First-principles data

Within r2SCAN+U+rVV10, NiSeO2 (space group C2) is found to have a density of states effective mass of holes of 4.3 m_0, an effective valence band density of states (300 K) of 2.2e+20 cm^-3 and an energy separation to the next valence band of the same spin of 0.18 eV.